{"compound": "L21 Co2GaTa", "system": "(110)-oriented surface, Co2GaTa termination above Co2GaTa", "method": "r2SCAN", "mean in-plane tensile surface stress [N/m]": 3.9}
{"compound": "C4Hf3Ta", "space_group": "R-3m", "system": "(01-12)-oriented surface, half a layer of Hf termination above 2 C", "method": "r2SCAN", "mean in-plane tensile surface stress [N/m]": 0.4}
{"compound": "BaNb2O6", "space_group": "Pbam", "system": "(010)-oriented surface, half a layer of Ba termination above O", "method": "r2SCAN", "mean in-plane tensile surface stress [N/m]": -0.8}
{"compound": "AgBi2Y", "space_group": "P4/nmm", "system": "(100)-oriented surface, AgBi2Y termination above AgBi2Y", "method": "r²SCAN+rVV10", "mean in-plane tensile surface stress [N/m]": 1.0}
{"compound": "GeTaS3", "space_group": "Pnma", "system": "(001) surface, ending in S (out of TaS2) over Ge, S, TaS (out of TaS2) and TaS2", "method": "r²SCAN+rVV10", "mean in-plane tensile surface stress [N/m]": 0.2}
{"compound": "Ba2N2Rh", "space_group": "I4/mmm", "system": "(001)-oriented surface, BaN termination above Rh", "method": "r2SCAN", "mean in-plane tensile surface stress [N/m]": 1.9}
{"compound": "CaPd2Si2", "space_group": "I4/mmm", "system": "(001) surface, ending in half a plane of Ca over Si", "method": "r2SCAN", "mean in-plane tensile surface stress [N/m]": -0.2}
{"compound": "double perovskite IrLa2O6Zn", "system": "(010)-oriented surface, half a layer of O termination above half a layer of O, La, O, ZnIr, O, La, 2 O, 2 O and La", "method": "r2SCAN", "mean in-plane tensile surface stress [N/m]": 0.3}
{"compound": "B4NiTm", "space_group": "Pbam", "system": "(100)-oriented surface, B (out of TmNiB2) termination above B, TmNiB (out of TmNiB2) and B", "method": "r2SCAN", "mean in-plane tensile surface stress [N/m]": 0.7}
{"compound": "AlLaZn2", "space_group": "Cmcm", "system": "(010)-oriented surface, La termination above 2 Zn", "method": "r2SCAN", "mean in-plane tensile surface stress [N/m]": 0.6}
{"compound": "SSc2Se2", "space_group": "C2/m", "system": "(010)-oriented surface, ScSe2 termination above Sc2S2", "method": "r2SCAN", "mean in-plane tensile surface stress [N/m]": 0.1}
{"compound": "Sc3SbSe2", "space_group": "C2/c", "system": "(13-3) surface, ending in Sc3SbSe2 over Sc3SbSe2", "method": "r2SCAN", "mean in-plane tensile surface stress [N/m]": 1.4}
{"compound": "GdP5", "space_group": "P21/m", "system": "(100)-oriented surface, half a layer of Gd termination above 3 P, 2 P, 2 P, 3 P, 2 Gd and 3 P", "method": "r2SCAN", "mean in-plane tensile surface stress [N/m]": -1.7}
{"compound": "Fe2NNiPd", "space_group": "P4/mmm", "system": "(110)-oriented surface, half a layer of Fe termination above NiPdN", "method": "r2SCAN", "mean in-plane tensile surface stress [N/m]": 1.0}
{"compound": "Cu2LiSi", "space_group": "Fm-3m", "system": "(110)-oriented surface, Cu2LiSi termination above Cu2LiSi", "method": "r2SCAN", "mean in-plane tensile surface stress [N/m]": 0.7}
{"compound": "La3Ni2Ge4", "space_group": "C2/m", "system": "(100) surface, ending in half a plane of La over Ge and Ni", "method": "r2SCAN", "mean in-plane tensile surface stress [N/m]": 0.7}
{"compound": "TlAlI4", "space_group": "P21/c", "system": "(010) surface, ending in I (out of AlI2) over I, AlI (out of AlI2) and I", "method": "r²SCAN+rVV10", "mean in-plane tensile surface stress [N/m]": 0.0}
{"compound": "GeNi", "space_group": "P63/mmc", "system": "(0001)-oriented surface, half a layer of Ni termination above Ge", "method": "r2SCAN", "mean in-plane tensile surface stress [N/m]": 5.9}
{"compound": "Ag5O4PSe", "space_group": "P4/nmm", "system": "(001)-oriented surface, Se termination above 4 Ag", "method": "r2SCAN", "mean in-plane tensile surface stress [N/m]": -0.3}
{"compound": "Sr2CdAs2", "space_group": "Cmc21", "system": "(130) surface, ending in Sr over Cd", "method": "r²SCAN+rVV10", "mean in-plane tensile surface stress [N/m]": 0.5}
{"compound": "Co2CuNi3", "space_group": "P4/mmm", "system": "(101)-oriented surface, CoNi termination above NiCu", "method": "r2SCAN", "mean in-plane tensile surface stress [N/m]": 1.8}
{"compound": "Mg4Ni", "space_group": "I4/m", "system": "(100)-oriented surface, Mg termination above Mg", "method": "r2SCAN", "mean in-plane tensile surface stress [N/m]": 1.3}
{"compound": "ClErH2O2", "space_group": "P21/m", "system": "(100)-oriented surface, O termination above H", "method": "r²SCAN+rVV10", "remark": "4f levels left out", "mean in-plane tensile surface stress [N/m]": 1.0}
{"compound": "HfOZr", "space_group": "P21/c", "system": "(100)-oriented surface, Hf termination above O", "method": "r2SCAN", "mean in-plane tensile surface stress [N/m]": 1.3}
{"compound": "Ce2In8Ir", "space_group": "P4/mmm", "system": "(113)-oriented surface, 2 In termination above CeIn", "method": "r2SCAN", "mean in-plane tensile surface stress [N/m]": 0.9}
{"compound": "BaCaCuO3", "space_group": "C2/m", "system": "(001)-oriented surface, Ba termination above O", "method": "r2SCAN", "remark": "The ionisation energy lies outside the usual range, so it may be wrong", "mean in-plane tensile surface stress [N/m]": 1.0}
{"compound": "B10FeTh2", "space_group": "Pbam", "system": "(201)-oriented surface, 2 B termination above B", "method": "r2SCAN", "mean in-plane tensile surface stress [N/m]": 1.7}
{"compound": "MgSe2Zn", "space_group": "I-42d", "system": "(102)-oriented surface, MgSe2Zn termination above MgSe2Zn", "method": "r²SCAN+rVV10", "mean in-plane tensile surface stress [N/m]": 0.2}
{"compound": "AgInS2", "space_group": "Pna21", "system": "(010)-oriented surface, AgInS2 termination above AgInS2", "method": "r2SCAN", "mean in-plane tensile surface stress [N/m]": 0.3}
{"compound": "AgAsCa", "space_group": "P-62m", "system": "(10-10)-oriented surface, half a layer of AgAsCa termination above Ag", "method": "r2SCAN", "mean in-plane tensile surface stress [N/m]": 0.2}
{"compound": "AgCuF8Ni2", "space_group": "Cmmm", "system": "(110)-oriented surface, half a layer of AgCu termination above 2 F", "method": "r2SCAN", "mean in-plane tensile surface stress [N/m]": -0.3}
{"compound": "GaO4PdZn", "space_group": "C2/m", "system": "(110)-oriented surface, half a layer of Pd termination above Zn", "method": "r2SCAN", "mean in-plane tensile surface stress [N/m]": 0.4}